DFT results

compound	space group	case	functional	remark	surface energy [J/m²]
silver copper tin selenide Ag2CuSnSe4	I-42m	(100) facet, film thickness 11.4 Å	BEEF-vdW	doubtful: it includes the strain energy of another functional's geometry	0.43